a-InGaZnO₄ functionalized with OH at 6.9 groups/nm², Ga atom (in Cl2Ga; bonded to 2 Cl, and to 2 O of the surface) of reacted GaCl3 (split into Cl2Ga (on O) and Cl (on Zn)), coverage 0.86 per nm² by r2SCAN ΔSCF on r2SCAN+rVV10 geometries (remark: its lab check passed, but had no case like this; one small patch, and a learned potential made the glass; the surface is metastable, as it has a lower form; other products may be lower) => Ga 2p3/2 core-level shift with respect to the substrate line 1.70 eV, ΔBE_initial(Ga 2p3/2) vs. substrate peak 1.38 eV, Ga 2p3/2 XPS shift due to final-state effects, measured from the substrate's own peak 0.32 eV